DFT results

r2SCAN-D4/SMD//B3LYP-D4 run on HF-induced splitting of Al(OH)2(H2O)-NHAl(OH)2(H2O) (AlN model cluster) at its Al–N bond under aqueous conditions, 3 added explicit waters, c(etchant) = 1 mol/L, via initial addition of the new group to the metal (remark: this method missed its lab check; the change with temperature is unreliable; the metal has fewer neighbors than in many solids, so may react far more easily than its film; the metal may hold too few waters; ωB97M-V's barriers on metals are below measured ones; forms with a further bridge, which can be much lower, were left out) finished: log10 of the pseudo-first-order Eyring rate constant per bond in s⁻¹ at 80 °C and 1 mol/L etchant = 5.7
rev-vdW-DF2//r2SCAN+rVV10 run on clean TiN (100) facet, reaction SiH3(nBu) → SiH2(nBu)* + H* (SiH3(nBu) = butylsilane), surface cell area 1.16 nm² (remark: r2SCAN+rVV10 missed its lab check on barriers) finished: E_a from the adsorbed state = 1.02 eV, ΔE_TS (vs. separated reactants) = 0.10 eV
r2SCAN with HSE06 band edges run on ZrO2 [Pca21], interstitial N (remark: a lower state may be missing; such peaks were too low in GaN) finished: peak emission energy E_em for electron capture at charge 0 (if radiative) = 1.70 eV
r2SCAN on HSE06 geometries run on Si (silicon), Au-C pair (AuSi–CSi), charge -1, spin 1, about C3v symmetry, nucleus: Au with 1 C at 2.26 Å and 3 Si at 2.46 to 2.47 Å, part of the defect and with the most spin (remark: transition-metal guests' couplings missed their lab check; the orbital term is left out, and may be large) finished: ¹⁹⁷Au Fermi contact term a_iso = -45.8 MHz, dipolar part T of the ¹⁹⁷Au hyperfine coupling (A∥ = a_iso + 2T) = -7.48 MHz
r2SCAN+rVV10 run on SF6 adsorption complex on clean W(110), non-dissociative adsorption, θ = 0.88 nm⁻² (remark: at best metastable, as a reacted form is lower in r2SCAN+rVV10) finished: energy cost of deforming the surface to its adsorbed geometry = 0.00 eV, adsorbate contribution to the deformation energy = 0.00 eV, interaction energy of the deformed adsorbate and surface = -0.28 eV, nonlocal vdW term of the adsorption energy = -0.24 eV
r2SCAN+rVV10 run on amorphous GaF3, reaction Ga* + 3 F* + CH4(g) → Ga vacancy + GaF2(CH3)(g) + HF(g) at a top Ga atom (originally bonded to 5 F), 1.39 nm² supercell (remark: this method missed its lab check on which materials etch; one site of one small amorphous model) finished: net reaction energy per atom removed = 3.66 eV
r2SCAN ΔSCF on r2SCAN+rVV10 geometries run on bare amorphous InGaZnO4, O atom (in OH; bonded to H, and to Ga and In of the surface) of reacted H2O (split into OH (on Ga and In) and H (on O)), coverage 0.86 per nm² (remark: not checked against measurements; one small patch, and a learned potential made the glass; other products may be lower) finished: O 1s XPS peak shift in binding energy, referenced to O with 2 bonded H neighbours in H2O vapour = -1.47 eV, initial-state part of BE(O 1s) − BE(1s of O bonded to 2 H in H2O gas) = 1.85 eV, final-state contribution to the O 1s core-level shift relative to O bonded to 2 H in gas-phase H2O = -3.32 eV
HSE06 run on 4H-silicon carbide, Sb interstitial (Sb_i), at the energy minimum of the migration path (remark: a rival form or path lies close; not checked against measurements) finished: relaxation volume at charge +3, Fermi level at the top of the valence band = 20.5 Å^3, charge-state +3 relaxation volume, Fermi level pinned to the conduction band edge = 21.6 Å^3
r2SCAN+rVV10 run on clean Cu(111), reaction CoCp2 → C10H9Co* + H* (by C-H scission; CoCp2 = bis(cyclopentadienyl)cobalt) at a full inhibitor layer of acetylacetone (enol) (bound by Hacac → C5H7O2* + ½ H2; 2.7 per nm²), less one molecule per cell,, surface cell area 1.48 nm² (remark: the inhibitors move aside, over an unknown barrier) finished: reacting C–H bond distance at the saddle point = 1.64 angstrom, reacting H–Cu bond distance at the saddle point = 1.67 angstrom, reacting C–Cu bond distance at the saddle point = 1.99 angstrom
r2SCAN with HSE06 band edges + a hydrogenic model with r2SCAN's band mass run on monoclinic WO3 (tungsten trioxide) [P2_1/c, No. 14], K interstitial (K_i), growth conditions chosen to minimise the dopant's formation energy, K chemical potential -3.17 eV referenced to the element (remark: a lower state may be missing; not checked against measurements) finished: E_form at the VBM (q = 0) = 1.48 eV
transition-state theory with Eckart tunneling on ωB97M-V//ωB97X-D3(BJ) run on reaction Al(CH3)2Cl(g) + SiH3N(CH3)2(g) → Al(N(CH3)2)(CH3)Cl(g) + SiH3CH3(g) (ligand exchange) (remark: not checked against measurements; overstated, as the saddle lies below the reactants) finished: log₁₀ of the second-order rate constant (cm³ molecule⁻¹ s⁻¹) in the infinite-pressure limit at 100 °C = -18.2, log₁₀ of the second-order rate constant (cm³ molecule⁻¹ s⁻¹) in the infinite-pressure limit at 200 °C = -17.8, log₁₀ of the second-order rate constant (cm³ molecule⁻¹ s⁻¹) in the infinite-pressure limit at 300 °C = -17.6, log₁₀ of the second-order rate constant (cm³ molecule⁻¹ s⁻¹) in the infinite-pressure limit at 400 °C = -17.4
RPBE run on Mo substituting for Ni at the Σ3 (111)[1-10] symmetric tilt grain boundary in CsCl-type NiAl, one solute atom per 0.57 nm² (remark: not checked against measurements) finished: E_seg at the most stable segregation site, relative to a substitutional site in bulk NiAl (negative if bound) = -0.36 eV